First-principles data

Calculations on Cu4Al2InGaO8 (C2/m, monoclinic) with SevenNet-l3i5 (machine-learned potential) yield a volume per atom of 11.5 Å^3/atom. With r2SCAN+rVV10, we obtain for the (311) surface of Ni3Si (Pm-3m) (6.3 Å film) a density of states within about 0.2 eV of the Fermi energy of 0.904 states/eV per atom. With rVV10, we obtain for GdTe3 (Cmcm) an incompressibility of 42 GPa. With DFT-PBEsol, we obtain for the (110) surface of Si2CGe (Fmm2) (9.7 Å film) an IP of 4.82 eV. Calculations on BaTiAs2O8 (P-3) with DFT-r2SCAN yield a lattice parameter along the a axis of 5.101 Å and a unit-cell parameter c of 7.661 Å. Calculations on BaZn2 (Imma, orthorhombic) with DFT-PBEsol yield a density of states within about 0.2 eV of the Fermi energy of 0.618 states/eV per atom. With DFT-r2SCAN, we obtain for ZrMoHfTaC2N2 (C2/m) a mass per unit volume of 10.91 g/cm3, an average nearest-neighbour interatomic distance of 2.204 Å, a lattice parameter along the a axis of 10.47 Å, a b-axis length of 3.164 Å, a unit-cell parameter c of 11.15 Å and a β (conventional cell) of 99.09 deg. With DFT-r2SCAN, we obtain for TiMo2S6 (Cm, monoclinic) a density of states within about 0.4 eV of the Fermi energy of 0.336 states/eV per atom. Calculations on the (110) surface of RhAuCuZn (F-43m) (6.4 Å film) with DFT-PBEsol yield an E_vac − E_F of 4.98 eV. Calculations on a (110)-oriented YPtPdIn surface (F-43m, cubic) (9.5 Å slab) with HSEsol yield a density of states within about 0.2 eV of the Fermi energy of 0.414 states/eV per atom. With optPBE-vdW, we obtain for a (001)-oriented alpha-TeVO4 surface (P2_1/c, monoclinic) (6.0 Å slab) a maximum site-projected spin moment of 0.941 μ_B. Calculations on the (001) face of Tl2CO3 (thallium(I) carbonate) (C2/m, monoclinic) (19.2 Å slab) with DFT-PBEsol yield an IP of 5.60 eV. Calculations on the (110) face of ZrTiO4 (zirconium titanate) (I4_1md, tetragonal) (9.4 Å slab) with DFT-PBEsol yield an IP of 7.46 eV. Calculations on In_Ti in gamma-titanium aluminide (P4/mmm, tetragonal) (1 out of 16) with PET-MAD-S 1.6 (machine-learned potential) yield a ΔE_sub of 1.01 eV. Calculations on Sr substituting for Y in YSc4AlN6 (P2/m) (1 in 4) with DFT-HSE06 yield a calculated largest gap near E_F of 1.357 eV and a calculated gap between the highest occupied and lowest unoccupied levels of 0.000 eV. With DFT-r2SCAN, we obtain for Zn_Ga (site 2 of 2) in Ga3Al5P8 (Amm2, orthorhombic) (1 out of 6) a lattice parameter along the a axis of 3.849 Å, a b-axis length of 7.720 Å, a unit-cell parameter c of 22.00 Å, a mean dopant–neighbour distance over the 4 closest atoms of 2.367 Å and a relative change in mean atomic volume of -0.125 %. Calculations on V_W^{0} in Ta2WMo (F-43m, cubic) (32 atoms/cell) with MS1 yield a density of states within about 0.4 eV of the Fermi energy of 0.776 states/eV per atom. Calculations on Lu substituting for Cd in Cu2CdGeTe4 (I-42m) (1 in 4) with DFT-PBEsol (remark: doubtful) yield a cell spin magnetic moment of 0.334 μ_B and a maximum site-projected spin moment of 0.037 μ_B. Calculations on Zr substituting for Nb (8-fold site) in Nb5W4 (I4/mmm) (1 in 15) with r2SCAN+SOC yield a density of states within about 0.4 eV of the Fermi energy of 0.824 states/eV per atom. Calculations on Na2ZnCuF6 (Amm2, orthorhombic) with DFT-r2SCAN (remark: doubtful: it includes the strain energy of another functional's geometry) yield an E_f of -2.52 eV atom⁻¹. With DFT (LDA), we obtain for a neutral Mg vacancy (site 3 of 4) in Mg7ZnO8 (Pmmm) (32-atom cell) (remark: doubtful: the moment doesn't fit the electron count, so bands are partly filled on this k-mesh) a cell spin magnetic moment of 1.261 μ_B and a maximum site-projected spin moment of 0.178 μ_B. With DFT-r2SCAN, we obtain for a (0001)-oriented Fe7Co2 surface (P-3m1, trigonal) (7.3 Å slab) an E_vac − E_F of 3.71 eV. With MACE-MPA-0 (machine-learned potential), we obtain for ThPbI6 (P-31c) a volume per atom of 48.1 Å^3/atom. With PET-MAD-S 1.6 (machine-learned potential), we obtain for a (100)-oriented TiTa2Ge2 surface (P4/mbm, tetragonal) (13.4 Å slab) an E_surf of 2.44 J/m2.